compound & system & functional & remark & Hf 4f7/2 binding energy shift relative to the substrate peak [eV] \\
\hline
bare amorphous HfO2 substrate & surface Hf atom (bonded to 5 O, and to Cl of the adsorbate; 1.7 Å below the adsorbate-free surface's top heavy atom) beside reacted HCl (split into Cl (on Hf) and H (on O)), adsorbate coverage of 0.84 per nm² & PBEsol ΔSCF on r²SCAN+rVV10 geometries & its lab check passed, but had no case like this; one small patch, and a learned potential made the glass; other products may be lower; less sure for a transition metal in a compound & 0.28 \\